Calculated properties

thortveitite-type yttrium disilicate was studied in PBE, where its E_f equals -3.22 eV atom⁻¹.

V3RuCo2Si3 [Imm2] was studied in PBEsol, where its a equals 3.865 Å, its unit cell dimension b equals 11.92 Å, its lattice constant c equals 5.414 Å, its ρ_calc equals 6.074 g/cm³, its average nearest-neighbor distance equals 2.334 Å and its shortest interatomic contact equals 2.311 Å.